{"formula": "HfMoAl", "sg": "Cmcm", "case": "(112) surface", "xc": "DFT-r2SCAN", "surface energy [J/m2]": 2.32}
{"formula": "Ga11BiBa2O20", "sg": "Cm, #8", "case": "(310) surface", "xc": "DFT-r2SCAN", "remark": "perhaps lowered by a distortion", "surface energy [J/m2]": 1.24}
{"formula": "CsCl-type AlOs", "case": "(221) surface", "xc": "DFT-r2SCAN", "work function [eV]": 4.94}
{"formula": "Ti2N", "sg": "Cmcm", "case": "(023) surface", "xc": "DFT-PBEsol", "work function [eV]": 3.69}
{"formula": "Rh3Y", "sg": "P6_3/mmc, #194", "xc": "DFT-r2SCAN", "density [g/cm³]": 9.65, "energy above competing phases [meV/atom]": -18, "cohesive energy [eV/atom]": 5.71, "states at Fermi level [per eV per atom]": 0.81}
{"formula": "GaMg2AsN4", "sg": "Pmn2_1, #31", "xc": "a calculation of effective masses (r2SCAN on HSE06's structure, without spin-orbit coupling)", "density-of-states mass of the electrons [mₑ]": 0.25, "density-of-states mass of the holes [mₑ]": 5.54, "mean hole mass [mₑ]": 1.85, "electrons' least distance to the next band, among the states near their edge [eV]": 1.70, "electron mass in the lightest direction [mₑ]": 0.19, "electron mass in the heaviest direction [mₑ]": 0.30}
{"formula": "NbGe", "sg": "P213", "xc": "DFT-PBEsol", "magnetic moment [μB/atom]": 0.00}
{"formula": "HfSr2S4", "sg": "Pbam, #55", "xc": "HSEsol", "calculated band gap [eV]": 2.26}